Computed values

crystal, space group, theory, result
Ca₂Ga₂Al₅, "P4/mmm, no. 123", r2SCAN, unscreened Drude plasma energy 5.36 eV; lowest principal unscreened plasma frequency 4.16 eV; energy of the lowest-lying plasmon 13.92 eV; plasmonic quality factor −ε1/ε2 at 633 nm 0.10; αs (opaque sample) 33 %; light transmittance τv of a 10 nm layer 11 %
MgRh2Sn2, P4/mbm, r2SCAN, atomic volume 18.0 Å³ per atom